Computed values

amorphous oxide with a metal composition of In:Ga:Zn = 2:3:1, Ga atom (bonded to 5 O; 3.34 Å from the defect) at interstitial H (charge -1; as H on metal; nearest metals Ga at 1.7 Å, In at 2.2 Å, Ga at 2.8 Å, Zn at 2.9 Å and In at 3.0 Å)
functional: r2SCAN
remark: such values missed their lab check; a learned potential made the glass; usually not the lowest form at this charge; includes a lasting rearrangement of the glass
⁷¹Ga quadrupolar coupling constant C_Q: 19.9 MHz
asymmetry ηQ of the quadrupole coupling tensor: 0.48